First-principles data

Crystal & Symmetry & System & Theory & Remark & Result \\
\hline
Nb2N & P-31m & dissolved Zn, rich limits set by the pure elements or spontaneous vacancies, ignoring other compounds & RPBE on r2SCAN geometries & the same calculation in r2SCAN missed its lab check & equilibrium activation energy of diffusion by Nb vacancies, from its most stable site (Nb-rich) 5.43 eV; equilibrium activation energy of diffusion by Nb vacancies, from its most stable site (N-rich) 4.21 eV \\
NbN & P-6m2, No. 187 & Y impurity, chemical-potential range limited by precipitation of the pure elements or by vacancies forming spontaneously, without other compounds as competing phases & PBEsol on r2SCAN geometries & the same calculation in r2SCAN missed its lab check & equilibrium activation energy of diffusion by Nb vacancies, from its most stable site (Nb-rich) 6.13 eV; equilibrium activation energy of diffusion by Nb vacancies, from its most stable site (N-rich) 3.47 eV \\
NbSi2 & P6222, No. 180 & Y impurity, chemical-potential range limited by precipitation of the pure elements or by vacancies forming spontaneously, without other compounds as competing phases & PBEsol on r2SCAN geometries & the same calculation in r2SCAN missed its lab check; this route is in doubt & equilibrium activation energy of diffusion by Nb vacancies, from its most stable site (Nb-rich) 8.40 eV; equilibrium activation energy of diffusion by Nb vacancies, from its most stable site (Si-rich) 6.43 eV \\
NbC & Fm-3m, No. 225 & Os impurity, chemical-potential range limited by precipitation of the pure elements or by vacancies forming spontaneously, without other compounds as competing phases & r2SCAN meta-GGA & this method missed its lab check; this route is in doubt & equilibrium activation energy of diffusion by Nb vacancies, from its most stable site (Nb-rich) 7.03 eV; equilibrium activation energy of diffusion by C vacancies, from its most stable site (Nb-rich) 5.89 eV; equilibrium activation energy of diffusion by Nb vacancies, from its most stable site (C-rich) 6.97 eV; equilibrium activation energy of diffusion by C vacancies, from its most stable site (C-rich) 6.08 eV \\